Simulation summary

crystal & system & method & remark & HOMO offset relative to the polar Pca2_1 film, with levels aligned at the anions [eV] & conduction band minimum relative to that of the polar Pca21 film (aligned at the anions) [eV] \\
\hline
monoclinic Hf0.5Zr0.5O2, space group P21/c, doped with barium (3.12% of cation sites) and containing 1.56% compensating oxygen vacancies & clamped to the polar phase's (001) plane at +1% biaxial strain, in its own lowest orientation, one quasi-random Zr16Hf15BaO63 cell & HSE06 on r²SCAN+rVV10 geometries & not checked against measurements & 0.00 & 0.06 \\